{"compound": "Ba5Sb4", "space_group": "Cmce", "system": "(001) surface, 18.0 Å film", "method": "PBEsol", "E_surf [J m-2]": 0.4}
{"compound": "Y2Pt6Al", "space_group": "C2/m", "system": "(001) surface, 12.0 Å film", "method": "r2SCAN+SOC", "remark": "doubtful: it includes the strain energy of another functional's geometry", "E_surf [J m-2]": 1.0}
{"compound": "orthorhombic Al2GaP3(110) surface", "space_group": "Cmc21", "system": "d_slab = 7.6 Å", "method": "r2SCAN", "E_surf [J m-2]": 0.9}
{"compound": "orthorhombic TiZrN(010) surface", "space_group": "Pmmn", "system": "d_slab = 10.3 Å", "method": "PBEsol", "E_surf [J m-2]": 1.9}
{"compound": "tetragonal WTiN(110) surface", "space_group": "I41md", "system": "d_slab = 6.0 Å", "method": "r2SCAN+SOC", "E_surf [J m-2]": 3.0}
{"compound": "tetragonal CuAgCo2(100) surface", "space_group": "I4/mmm", "system": "d_slab = 5.3 Å", "method": "EAM (force field)", "E_surf [J m-2]": 1.5}
{"compound": "monoclinic WTa2Ge3Si3(001) surface", "space_group": "C2", "system": "d_slab = 6.6 Å", "method": "PET-MAD-S 1.6 (machine-learned potential)", "E_surf [J m-2]": 1.9}
{"compound": "MoSi2-type AlAu2(100) surface", "system": "d_slab = 10.0 Å", "method": "EAM (force field)", "E_surf [J m-2]": 1.1}
{"compound": "monoclinic Ga2In2BAs5(010) surface", "space_group": "Cm", "system": "d_slab = 5.9 Å", "method": "r2SCAN", "E_surf [J m-2]": 0.6}
{"compound": "monoclinic GaNi2La2(010) surface", "space_group": "C2/c", "system": "d_slab = 11.0 Å", "method": "PBEsol", "E_surf [J m-2]": 1.2}
{"compound": "tetragonal ordered Ga0.2Al0.8N(100) surface", "space_group": "I-4", "system": "d_slab = 10.4 Å", "method": "rev-vdW-DF2", "remark": "doubtful: it includes the strain energy of another functional's geometry", "E_surf [J m-2]": 4.2}
{"compound": "Cd2Zn2S3Te", "space_group": "R3m", "system": "(11-20) surface, 10.1 Å film", "method": "r2SCAN", "E_surf [J m-2]": 0.2}
{"compound": "Al6P5Sb", "space_group": "C2", "system": "(100) surface, 17.7 Å film", "method": "r2SCAN+D3(BJ)", "E_surf [J m-2]": 1.2}
{"compound": "rhombohedral Pt3B2(10-10) surface", "space_group": "R-3c", "system": "d_slab = 3.4 Å", "method": "r2SCAN", "E_surf [J m-2]": 1.4}
{"compound": "trigonal Cu2AgCo3(11-20) surface", "space_group": "P3m1", "system": "d_slab = 3.8 Å", "method": "PET-OMat-S (machine-learned potential)", "E_surf [J m-2]": 1.7}
{"compound": "zinc-blende beryllium monoxide(110) surface", "system": "d_slab = 8.1 Å", "method": "Tersoff (force field)", "E_surf [J m-2]": 0.9}
{"compound": "monoclinic Sn5PbTe6(010) surface", "space_group": "C2/m", "system": "d_slab = 6.7 Å", "method": "HSE06", "remark": "doubtful: it includes the strain energy of another functional's geometry", "E_surf [J m-2]": 0.5}
{"compound": "MgBe2Te3", "space_group": "Cc", "system": "(010) surface, 18.9 Å film", "method": "PBEsol", "E_surf [J m-2]": 0.4}
{"compound": "trigonal AlCu2(11-20) surface", "space_group": "P-3m1", "system": "d_slab = 8.2 Å", "method": "r2SCAN", "E_surf [J m-2]": 1.5}
{"compound": "monoclinic NbAs2 (niobium diarsenide)", "space_group": "C2/m", "system": "(100) slab, d_slab = 8.1 Å", "method": "PBEsol", "E_surf [J m-2]": 1.6}
{"compound": "tetragonal Ru4Zr5Sc(101) surface", "space_group": "P4/mmm", "system": "d_slab = 12.7 Å", "method": "r2SCAN+rVV10", "E_surf [J m-2]": 2.5}
{"compound": "tetragonal CoRuCaSi2(100) surface", "space_group": "I-4m2", "system": "d_slab = 12.0 Å", "method": "WC", "remark": "doubtful: it includes the strain energy of another functional's geometry", "E_surf [J m-2]": 2.1}
{"compound": "tetragonal Zn4Ir2Ca(101) surface", "space_group": "I4/mmm", "system": "d_slab = 12.3 Å", "method": "HSEsol", "remark": "doubtful: it includes the strain energy of another functional's geometry", "E_surf [J m-2]": 1.6}
{"compound": "MnFe2Ge", "space_group": "F-43m", "system": "(110) surface, 4.0 Å film", "method": "LDA", "remark": "doubtful: it includes the strain energy of another functional's geometry", "E_surf [J m-2]": 2.5}